Simulation summary

compound, symmetry, system, theory, mean NN distance [Å], separation of the film's two opposite outermost atomic planes [Å], shortest interatomic distance [Å]
sodium silver chloride Na₃Ag₂Cl₅, Immm, "(010) surface plane, 5.5 Å thick film", DFT (PBEsol), 2.701, 3.477, 2.658